Compound, System, Theory, Remark, "Solute binding energy relative to an interstitial site in bulk Ru, negative if bound [eV]"
O solute at the (11-24)[1-100] symmetrical tilt grain boundary in hcp Ru, "most stable interstitial site, solute coverage of 1 atom per 0.65 nm²", r2SCAN, this method missed its lab check, -1.96